Calculated properties

a lone Sb adatom on the Ru(0001)-(1×1)-H surface with H at the fcc sites was studied in rev-vdW-DF2 (remark: the same calculation in r2SCAN+rVV10 missed its lab check on barriers), where its E_a for hopping along the fast-diffusion direction equals 0.975 eV.